Calculated properties

Formula; Space group; Functional; Result
NpFe2CaO6; P1; DFT-HSE06; "sizes of the largest moments within atomic spheres (Fe) 3.94 μB; sizes of the largest moments within atomic spheres (Np) 1.73 μB; sizes of the largest moments within atomic spheres (O) 0.14 μB"
CrIn2ZnF6; I4/mmm; DFT-HSE06; sizes of the largest moments within atomic spheres (Cr) 3.12 μB
MoIBr3; C2/m; DFT-HSE06; sizes of the largest moments within atomic spheres (Mo) 1.58 μB
quadruple perovskite Fe4Cu3LuO12; -; DFT-HSE06; sizes of the largest moments within atomic spheres (Fe) 3.97 μB
CuAg2BaF8; I-4; DFT-HSE06; sizes of the largest moments within atomic spheres (Cu) 0.81 μB
FeLiRb2F6; Fm-3m; DFT-HSE06; sizes of the largest moments within atomic spheres (Fe) 4.13 μB
Cr2Sr2BaO8; C2; DFT-HSE06; sizes of the largest moments within atomic spheres (Cr) 0.78 μB
WFr2OCl5; I4mm; DFT-HSE06; sizes of the largest moments within atomic spheres (W) 0.31 μB